Computed values

m-HfO<sub>2</sub>, titanium replacing hafnium (Ti<sub>Hf</sub>) by r2SCAN with HSE06 band edges (remark: this method missed its lab check on levels) -> zero-phonon line (ZPL) for hole capture at q = -1 3.95 eV, Franck-Condon shift d<sub>FC</sub> for capture of a hole by a center of charge -1 0.80 eV, mean phonon energy ħω for hole capture at q = -1 71 meV, S (Huang–Rhys, lower bound) for h⁺ capture at q = -1 11.2, classical activation barrier to radiationless hole capture at a centre of charge -1 3.09 eV, PL FWHM (300 K, hole capture, initial charge -1) 0.60 eV
cuprite (Cu<sub>2</sub>O), ruthenium interstitial (Ru<sub>i</sub>) by DFT-HSE06 (remark: a lower state may be missing; the guest may have taken a host atom's site; this method missed its lab check on levels) -> zero-phonon line energy E<sub>ZPL</sub> for capture of an electron by the defect with charge +1 1.04 eV, Franck-Condon shift d<sub>FC</sub> for capture of an electron by a center of charge +1 0.13 eV, mean phonon energy of the q → q − 1 electron-capture transition with q = +1 36 meV, classical barrier for electron capture by multiphonon emission at a center of charge +1 1.55 eV, PL peak position for radiative electron capture by the +1 charge state 0.91 eV, emission FWHM at 300 K for electron capture in charge state +1 0.21 eV
4H-SiC, tin replacing carbon (Sn<sub>C</sub>), 2b site, CN = 4 (Si), d<sub>avg</sub> = 1.88 Å by DFT-HSE06 -> zero-phonon line energy E<sub>ZPL</sub> for capture of an electron by the defect with charge +1 2.24 eV, Franck-Condon shift d<sub>FC</sub> for capture of an electron by a center of charge +1 0.39 eV, mean phonon energy of the q → q − 1 electron-capture transition with q = +1 83 meV, lower bound on the electron–phonon coupling strength (Huang–Rhys S) for electron capture at defect charge +1 4.7, classical barrier for electron capture by multiphonon emission at a center of charge +1 2.20 eV, PL peak position for radiative electron capture by the +1 charge state 1.85 eV
h-BN, silver interstitial (Ag<sub>i</sub>) by DFT-HSE06 (remark: a lower state may be missing; a charge may not be stable; this method missed its lab check on levels) -> zero-phonon line (ZPL) for hole capture at q = 0 4.24 eV, Franck-Condon shift d<sub>FC</sub> for capture of a hole by a center of charge 0 0.75 eV, mean phonon energy ħω for hole capture at q = 0 93 meV, S (Huang–Rhys, lower bound) for h⁺ capture at q = 0 8.1, classical activation barrier to radiationless hole capture at a centre of charge 0 4.03 eV, PL band maximum ħω_max for radiative capture of a VBM hole in charge state 0 3.49 eV
2H-WSe2 (P63/mmc), Na on W's site by DFT-HSE06 -> zero-phonon line (ZPL) for hole capture at q = -2 0.93 eV, Franck-Condon shift d<sub>FC</sub> for capture of a hole by a center of charge -2 0.08 eV, mean phonon energy ħω for hole capture at q = -2 18 meV, S (Huang–Rhys, lower bound) for h⁺ capture at q = -2 4.5, classical activation barrier to radiationless hole capture at a centre of charge -2 2.25 eV, PL band maximum ħω_max for radiative capture of a VBM hole in charge state -2 0.85 eV
MgO (No. 225), cobalt replacing magnesium (Co<sub>Mg</sub>) by DD-RSH-CAM (remark: this method missed its lab check on levels) -> zero-phonon line energy E<sub>ZPL</sub> for capture of an electron by the defect with charge +1 5.57 eV, Franck-Condon shift d<sub>FC</sub> for capture of an electron by a center of charge +1 1.53 eV, mean phonon energy of the q → q − 1 electron-capture transition with q = +1 78 meV, lower bound on the electron–phonon coupling strength (Huang–Rhys S) for electron capture at defect charge +1 19.6, classical barrier for electron capture by multiphonon emission at a center of charge +1 2.66 eV, PL peak position for radiative electron capture by the +1 charge state 4.04 eV
HfZrO<sub>4</sub> (No. 65), carbon replacing oxygen (C<sub>O</sub>), occupying the 4g lattice site, which has 1 hafnium and 2 zirconium nearest neighbours at 2.10 Å on average by r2SCAN with HSE06 band edges -> zero-phonon line energy E<sub>ZPL</sub> for capture of an electron by the defect with charge 0 2.67 eV, Franck-Condon shift d<sub>FC</sub> for capture of an electron by a center of charge 0 0.91 eV, mean phonon energy of the q → q − 1 electron-capture transition with q = 0 58 meV, lower bound on the electron–phonon coupling strength (Huang–Rhys S) for electron capture at defect charge 0 15.6, classical barrier for electron capture by multiphonon emission at a center of charge 0 0.86 eV, emission FWHM at 300 K for electron capture in charge state 0 0.60 eV
tetragonal PbTiO<sub>3</sub>, zinc interstitial (Zn<sub>i</sub>) by r2SCAN with HSE06 band edges (remark: a lower state may be missing) -> zero-phonon line (ZPL) for hole capture at q = +1 2.86 eV, Franck-Condon shift d<sub>FC</sub> for capture of a hole by a center of charge +1 1.11 eV, mean phonon energy ħω for hole capture at q = +1 78 meV, S (Huang–Rhys, lower bound) for h⁺ capture at q = +1 14.3, classical activation barrier to radiationless hole capture at a centre of charge +1 0.68 eV, PL FWHM (300 K, hole capture, initial charge +1) 0.73 eV
quartz (SiO<sub>2</sub>) (No. 154), hafnium replacing silicon (Hf<sub>Si</sub>) by DD-RSH-CAM (remark: a charge may not be stable) -> zero-phonon line energy E<sub>ZPL</sub> for capture of an electron by the defect with charge +1 8.95 eV, Franck-Condon shift d<sub>FC</sub> for capture of an electron by a center of charge +1 4.21 eV, mean phonon energy of the q → q − 1 electron-capture transition with q = +1 53 meV, classical barrier for electron capture by multiphonon emission at a center of charge +1 1.33 eV, PL peak position for radiative electron capture by the +1 charge state 4.74 eV, emission FWHM at 300 K for electron capture in charge state +1 1.27 eV
wurtzite GaN (P63mc), Sr on Ga's site by DFT-HSE06 (remark: not checked against measurements) -> zero-phonon line energy E<sub>ZPL</sub> for capture of an electron by the defect with charge 0 2.53 eV, Franck-Condon shift d<sub>FC</sub> for capture of an electron by a center of charge 0 0.60 eV, mean phonon energy of the q → q − 1 electron-capture transition with q = 0 54 meV, lower bound on the electron–phonon coupling strength (Huang–Rhys S) for electron capture at defect charge 0 11.2, classical barrier for electron capture by multiphonon emission at a center of charge 0 1.54 eV, PL peak position for radiative electron capture by the 0 charge state 1.92 eV
zinc-blende AlAs (No. 216), potassium replacing aluminum (K<sub>Al</sub>) by DFT-HSE06 (remark: may be too deep; not converged with the cell's size) -> zero-phonon line energy E<sub>ZPL</sub> for capture of an electron by the defect with charge 0 1.22 eV, Franck-Condon shift d<sub>FC</sub> for capture of an electron by a center of charge 0 0.54 eV, mean phonon energy of the q → q − 1 electron-capture transition with q = 0 26 meV, lower bound on the electron–phonon coupling strength (Huang–Rhys S) for electron capture at defect charge 0 20.6, classical barrier for electron capture by multiphonon emission at a center of charge 0 0.22 eV, PL peak position for radiative electron capture by the 0 charge state 0.69 eV
α-Si<sub>3</sub>N<sub>4</sub>, boron replacing nitrogen (B<sub>N</sub>), 2a site, CN = 3 (Si), d<sub>avg</sub> = 1.73 Å by DFT-HSE06 -> zero-phonon line (ZPL) for hole capture at q = -1 4.02 eV, Franck-Condon shift d<sub>FC</sub> for capture of a hole by a center of charge -1 1.37 eV, mean phonon energy ħω for hole capture at q = -1 66 meV, S (Huang–Rhys, lower bound) for h⁺ capture at q = -1 20.7, classical activation barrier to radiationless hole capture at a centre of charge -1 1.28 eV, PL band maximum ħω_max for radiative capture of a VBM hole in charge state -1 2.65 eV
diamond (C), substitutional yttrium atom (Y<sub>C</sub>) by DD-RSH-CAM (remark: not converged with the cell's size; this method missed its lab check on levels) -> zero-phonon line energy E<sub>ZPL</sub> for capture of an electron by the defect with charge 0 3.00 eV, Franck-Condon shift d<sub>FC</sub> for capture of an electron by a center of charge 0 0.36 eV, mean phonon energy of the q → q − 1 electron-capture transition with q = 0 72 meV, lower bound on the electron–phonon coupling strength (Huang–Rhys S) for electron capture at defect charge 0 5.1, classical barrier for electron capture by multiphonon emission at a center of charge 0 4.81 eV, PL peak position for radiative electron capture by the 0 charge state 2.64 eV
InAl<sub>7</sub>N<sub>8</sub> (No. 8), molybdenum replacing aluminum (Mo<sub>Al</sub>), ordered-alloy cell, site 4b, N coordination number 4, mean interatomic distance to these N atoms 1.90 Å by DFT-HSE06 -> zero-phonon line energy E<sub>ZPL</sub> for capture of an electron by the defect with charge +2 2.96 eV, Franck-Condon shift d<sub>FC</sub> for capture of an electron by a center of charge +2 0.71 eV, mean phonon energy of the q → q − 1 electron-capture transition with q = +2 94 meV, lower bound on the electron–phonon coupling strength (Huang–Rhys S) for electron capture at defect charge +2 7.6, classical barrier for electron capture by multiphonon emission at a center of charge +2 1.77 eV, PL peak position for radiative electron capture by the +2 charge state 2.25 eV
B-Ta<sub>2</sub>O<sub>5</sub> (No. 15), arsenic interstitial (As<sub>i</sub>) by r2SCAN with HSE06 band edges (remark: a lower state may be missing) -> zero-phonon line (ZPL) for hole capture at q = -1 3.47 eV, Franck-Condon shift d<sub>FC</sub> for capture of a hole by a center of charge -1 0.80 eV, mean phonon energy ħω for hole capture at q = -1 61 meV, S (Huang–Rhys, lower bound) for h⁺ capture at q = -1 13.0, classical activation barrier to radiationless hole capture at a centre of charge -1 2.25 eV, PL FWHM (300 K, hole capture, initial charge -1) 0.57 eV
monoclinic ZrO<sub>2</sub> (No. 14), tungsten replacing zirconium (W<sub>Zr</sub>) by DD-RSH-CAM -> zero-phonon line (ZPL) for hole capture at q = +1 3.47 eV, Franck-Condon shift d<sub>FC</sub> for capture of a hole by a center of charge +1 0.97 eV, mean phonon energy ħω for hole capture at q = +1 80 meV, S (Huang–Rhys, lower bound) for h⁺ capture at q = +1 12.1, classical activation barrier to radiationless hole capture at a centre of charge +1 1.61 eV, PL band maximum ħω_max for radiative capture of a VBM hole in charge state +1 2.50 eV
HfSiO<sub>4</sub> (No. 141), antimony replacing silicon (Sb<sub>Si</sub>) by DD-RSH-CAM (remark: a charge may not be stable; this method missed its lab check on levels) -> zero-phonon line (ZPL) for hole capture at q = 0 5.14 eV, Franck-Condon shift d<sub>FC</sub> for capture of a hole by a center of charge 0 1.90 eV, mean phonon energy ħω for hole capture at q = 0 62 meV, S (Huang–Rhys, lower bound) for h⁺ capture at q = 0 30.7, classical activation barrier to radiationless hole capture at a centre of charge 0 1.39 eV, PL band maximum ħω_max for radiative capture of a VBM hole in charge state 0 3.24 eV
α-SnO, zirconium replacing tin (Zr<sub>Sn</sub>) by DD-RSH-CAM (remark: an unsure finite-size correction; a charge may not be stable; this method missed its lab check on levels) -> zero-phonon line energy E<sub>ZPL</sub> for capture of an electron by the defect with charge +2 0.30 eV, Franck-Condon shift d<sub>FC</sub> for capture of an electron by a center of charge +2 0.28 eV, mean phonon energy of the q → q − 1 electron-capture transition with q = +2 56 meV, lower bound on the electron–phonon coupling strength (Huang–Rhys S) for electron capture at defect charge +2 5.1, classical barrier for electron capture by multiphonon emission at a center of charge +2 0.00 eV
cubic Y<sub>2</sub>O<sub>3</sub>, palladium interstitial (Pd<sub>i</sub>) by DD-RSH-CAM (remark: a lower state may be missing; this method missed its lab check on levels) -> zero-phonon line energy E<sub>ZPL</sub> for capture of an electron by the defect with charge +2 4.02 eV, Franck-Condon shift d<sub>FC</sub> for capture of an electron by a center of charge +2 1.44 eV, mean phonon energy of the q → q − 1 electron-capture transition with q = +2 62 meV, lower bound on the electron–phonon coupling strength (Huang–Rhys S) for electron capture at defect charge +2 23.3, classical barrier for electron capture by multiphonon emission at a center of charge +2 1.16 eV, PL peak position for radiative electron capture by the +2 charge state 2.58 eV
zinc-blende AlP (No. 216), nitrogen interstitial (N<sub>i</sub>) by r2SCAN with HSE06 band edges (remark: a lower state may be missing) -> zero-phonon line (ZPL) for hole capture at q = -1 1.68 eV, Franck-Condon shift d<sub>FC</sub> for capture of a hole by a center of charge -1 0.54 eV, mean phonon energy ħω for hole capture at q = -1 52 meV, S (Huang–Rhys, lower bound) for h⁺ capture at q = -1 10.3, classical activation barrier to radiationless hole capture at a centre of charge -1 0.60 eV, PL FWHM (300 K, hole capture, initial charge -1) 0.45 eV
In<sub>3</sub>AlAs<sub>4</sub> (No. 215), iron replacing indium (Fe<sub>In</sub>), ordered alloy by r2SCAN+rVV10 with HSE06 band edges (remark: this method missed its lab check on levels) -> zero-phonon line (ZPL) for hole capture at q = -1 0.80 eV, Franck-Condon shift d<sub>FC</sub> for capture of a hole by a center of charge -1 0.07 eV, PL FWHM (300 K, hole capture, initial charge -1) 0.14 eV
rutile GeO2 (P42/mnm), Si on O's site by r2SCAN with HSE06 band edges (remark: an unsure finite-size correction) -> zero-phonon line (ZPL) for hole capture at q = +2 2.19 eV, Franck-Condon shift d<sub>FC</sub> for capture of a hole by a center of charge +2 0.96 eV, mean phonon energy ħω for hole capture at q = +2 76 meV, S (Huang–Rhys, lower bound) for h⁺ capture at q = +2 12.6, classical activation barrier to radiationless hole capture at a centre of charge +2 0.39 eV, PL FWHM (300 K, hole capture, initial charge +2) 0.67 eV
cubic InAs (No. 216), chromium replacing indium (Cr<sub>In</sub>) by DD-RSH-CAM (remark: this method missed its lab check on levels) -> zero-phonon line (ZPL) for hole capture at q = -1 0.31 eV, Franck-Condon shift d<sub>FC</sub> for capture of a hole by a center of charge -1 0.12 eV, mean phonon energy ħω for hole capture at q = -1 18 meV, S (Huang–Rhys, lower bound) for h⁺ capture at q = -1 6.7, classical activation barrier to radiationless hole capture at a centre of charge -1 0.08 eV, PL band maximum ħω_max for radiative capture of a VBM hole in charge state -1 0.19 eV
GeSi3 (P-4m2), Gd on Si's site, an ordered alloy, on the 2g site with 2 Si + 2 Ge neighbours at a mean 2.38 Å by r2SCAN with HSE06 band edges (remark: this method missed its lab check on levels) -> zero-phonon line (ZPL) for hole capture at q = -1 0.55 eV
zinc-blende CdS (F-43m), N on S's site by r2SCAN with HSE06 band edges (remark: this method missed its lab check on levels) -> zero-phonon line energy E<sub>ZPL</sub> for capture of an electron by the defect with charge 0 1.43 eV, Franck-Condon shift d<sub>FC</sub> for capture of an electron by a center of charge 0 0.41 eV, mean phonon energy of the q → q − 1 electron-capture transition with q = 0 27 meV, lower bound on the electron–phonon coupling strength (Huang–Rhys S) for electron capture at defect charge 0 14.8, classical barrier for electron capture by multiphonon emission at a center of charge 0 0.65 eV, emission FWHM at 300 K for electron capture in charge state 0 0.36 eV
α-Al<sub>2</sub>O<sub>3</sub> (No. 167), sulfur replacing oxygen (S<sub>O</sub>) by r2SCAN with HSE06 band edges -> zero-phonon line energy E<sub>ZPL</sub> for capture of an electron by the defect with charge +1 6.12 eV, Franck-Condon shift d<sub>FC</sub> for capture of an electron by a center of charge +1 1.13 eV, mean phonon energy of the q → q − 1 electron-capture transition with q = +1 81 meV, lower bound on the electron–phonon coupling strength (Huang–Rhys S) for electron capture at defect charge +1 14.0, classical barrier for electron capture by multiphonon emission at a center of charge +1 5.51 eV, emission FWHM at 300 K for electron capture in charge state +1 0.74 eV
zinc-blende InP, arsenic replacing indium (As<sub>In</sub>) by DFT-HSE06 -> zero-phonon line energy E<sub>ZPL</sub> for capture of an electron by the defect with charge +2 0.81 eV, Franck-Condon shift d<sub>FC</sub> for capture of an electron by a center of charge +2 0.27 eV, mean phonon energy of the q → q − 1 electron-capture transition with q = +2 32 meV, lower bound on the electron–phonon coupling strength (Huang–Rhys S) for electron capture at defect charge +2 8.6, classical barrier for electron capture by multiphonon emission at a center of charge +2 0.26 eV, PL peak position for radiative electron capture by the +2 charge state 0.54 eV
ZnInGaO4 (R3m), W on Ga's site by r2SCAN with HSE06 band edges (remark: an unsure finite-size correction) -> zero-phonon line (ZPL) for hole capture at q = +2 2.15 eV, Franck-Condon shift d<sub>FC</sub> for capture of a hole by a center of charge +2 0.94 eV, mean phonon energy ħω for hole capture at q = +2 80 meV, S (Huang–Rhys, lower bound) for h⁺ capture at q = +2 11.8, classical activation barrier to radiationless hole capture at a centre of charge +2 0.38 eV, PL FWHM (300 K, hole capture, initial charge +2) 0.68 eV
wurtzite AlN (No. 186), potassium replacing aluminum (K<sub>Al</sub>) by r2SCAN with HSE06 band edges + a polaron self-interaction correction -> zero-phonon line energy E<sub>ZPL</sub> for capture of an electron by the defect with charge -1 3.03 eV, Franck-Condon shift d<sub>FC</sub> for capture of an electron by a center of charge -1 0.80 eV, mean phonon energy of the q → q − 1 electron-capture transition with q = -1 76 meV, lower bound on the electron–phonon coupling strength (Huang–Rhys S) for electron capture at defect charge -1 10.6, classical barrier for electron capture by multiphonon emission at a center of charge -1 1.56 eV, emission FWHM at 300 K for electron capture in charge state -1 0.61 eV
2H-MoTe<sub>2</sub>, silicon replacing tellurium (Si<sub>Te</sub>) by DFT-HSE06 (remark: a lower state may be missing) -> zero-phonon line (ZPL) for hole capture at q = -1 1.04 eV, Franck-Condon shift d<sub>FC</sub> for capture of a hole by a center of charge -1 0.45 eV, mean phonon energy ħω for hole capture at q = -1 21 meV, S (Huang–Rhys, lower bound) for h⁺ capture at q = -1 21.2, classical activation barrier to radiationless hole capture at a centre of charge -1 0.19 eV, PL band maximum ħω_max for radiative capture of a VBM hole in charge state -1 0.59 eV
ScAl<sub>7</sub>N<sub>8</sub> (No. 8), arsenic interstitial (As<sub>i</sub>), ordered alloy by DFT-HSE06 (remark: a lower state may be missing; this method missed its lab check on levels) -> zero-phonon line energy E<sub>ZPL</sub> for capture of an electron by the defect with charge +1 3.15 eV, Franck-Condon shift d<sub>FC</sub> for capture of an electron by a center of charge +1 0.71 eV, mean phonon energy of the q → q − 1 electron-capture transition with q = +1 83 meV, lower bound on the electron–phonon coupling strength (Huang–Rhys S) for electron capture at defect charge +1 8.5, classical barrier for electron capture by multiphonon emission at a center of charge +1 2.11 eV, PL peak position for radiative electron capture by the +1 charge state 2.45 eV
sellaite (MgF<sub>2</sub>), arsenic interstitial (As<sub>i</sub>) by DFT-HSE06 (remark: a lower state may be missing; this method missed its lab check on levels) -> zero-phonon line energy E<sub>ZPL</sub> for capture of an electron by the defect with charge +2 4.89 eV, Franck-Condon shift d<sub>FC</sub> for capture of an electron by a center of charge +2 2.11 eV, mean phonon energy of the q → q − 1 electron-capture transition with q = +2 51 meV, lower bound on the electron–phonon coupling strength (Huang–Rhys S) for electron capture at defect charge +2 41.2, classical barrier for electron capture by multiphonon emission at a center of charge +2 0.91 eV, PL peak position for radiative electron capture by the +2 charge state 2.78 eV